tetragonal Co2IrPd2Si5 (P4mm) by DFT-LDA (remark: doubtful: it includes the strain energy of another functional's geometry) -> ΔH_f -0.41 eV atom⁻¹
BaSrRu2O6 (Imm2) by revPBE -> ΔH_f -1.74 eV atom⁻¹
monoclinic PtPdSi2 (P2_1/m) by GGA-PBEsol -> ΔH_f -0.69 eV atom⁻¹
monoclinic TiSiO4 (Cc) by r2SCAN meta-GGA -> ΔH_f -3.13 eV atom⁻¹
trigonal MgZn3S2Se2 (P3m1) by r2SCAN meta-GGA -> ΔH_f -1.08 eV atom⁻¹
tetragonal BiHF2 (P4/mmm) by r2SCAN meta-GGA (remark: doubtful: it includes the strain energy of another functional's geometry) -> ΔH_f -1.41 eV atom⁻¹
orthorhombic NaLi3H4 (Pmmm) by GGA-PBEsol -> ΔH_f -0.34 eV atom⁻¹
tetragonal CoPdSn4 (P4/mmm) by GGA-PBEsol -> ΔH_f -0.28 eV atom⁻¹
orthorhombic Ga5AlP3As3 (Pmm2) by PET-OMat-S (machine-learned potential) -> ΔH_f -0.39 eV atom⁻¹
trigonal SnO2 (P3_221) by PBE+D3 (remark: doubtful: it includes the strain energy of another functional's geometry) -> ΔH_f -1.35 eV atom⁻¹ [lab value: SnO2 (tetragonal, P42/mnm): formation enthalpy = -580.7 kJ/mol (298 K)]
cubic TiO2 (Fm-3m) by DFT-LDA -> ΔH_f -3.19 eV atom⁻¹ [lab value: TiO2 (phase not stated): formation enthalpy = -944.7 kJ/mol (298 K)]
orthorhombic NbMoN2 (Pmm2) by GGA-PBEsol -> ΔH_f -0.96 eV atom⁻¹
rhombohedral Bi2InSbS6 (R3m) by rVV10 -> ΔH_f -0.49 eV atom⁻¹
MgSnBi2 (R3m) by GGA-PBE -> ΔH_f 0.01 eV atom⁻¹
monoclinic In2AuSb3 (Cm), atomic ordering with Cm symmetry by PET-OMat-S (machine-learned potential) -> ΔH_f -0.01 eV atom⁻¹
orthorhombic InGaPAs (Pmm2) by GGA-PBEsol -> ΔH_f -0.25 eV atom⁻¹
orthorhombic TeSiO4 (Cmmm) by r2SCAN meta-GGA (remark: doubtful: it includes the strain energy of another functional's geometry) -> ΔH_f -1.60 eV atom⁻¹
cubic CoCd2TeO6 (Fm-3m) by GGA-PBE (remark: doubtful) -> ΔH_f -0.66 eV atom⁻¹
monoclinic Zn3MgO4 (Cm) by DFT-LDA (remark: doubtful: it includes the strain energy of another functional's geometry) -> ΔH_f -1.67 eV atom⁻¹
orthorhombic LaPt2GeSi (Pmm2) by DFT-LDA (remark: doubtful: it includes the strain energy of another functional's geometry) -> ΔH_f -1.06 eV atom⁻¹
orthorhombic HfCoSi4 (Amm2) by GGA-PBEsol (remark: doubtful: it includes the strain energy of another functional's geometry) -> ΔH_f -0.38 eV atom⁻¹
rhombohedral AuInTe2 (R3m) by GGA-PBE -> ΔH_f -0.22 eV atom⁻¹
trigonal Zn6SSe3Te2 (P3m1) by PET-OMat-S (machine-learned potential) -> ΔH_f -0.61 eV atom⁻¹
Ga2ScAlO6 (P4/mmm) by GGA-PBEsol -> ΔH_f -1.57 eV atom⁻¹